At the HISS level, an O vacancy with 2 N in place of 2 O beside it near the interface of orthorhombic HfO2(100) on amorphous SiO2 (0.7 Å into the orthorhombic HfO2 from interface 1) (remark: one site in one model; a metastable level in HSE06; includes a wider rearrangement of the stack; the same calculation in HSE06 missed its lab check) shows a trap energy above the o-HfO2 valence band maximum, +1/0 transition of 2.81 eV. According to r2SCAN, an O vacancy close to the o-HfO2(100)/a-Al2O3 heterointerface (2.8 Å into the orthorhombic HfO2 from interface 2, at a site bonded to 4 Hf) (remark: one site in one model; a metastable level in HSE06; a nearby site is lower; a lower state of another sort isn't counted; the same calculation in HSE06 missed its lab check) has a trap energy above the o-HfO2 valence band maximum, +2/+1 transition of 2.99 eV.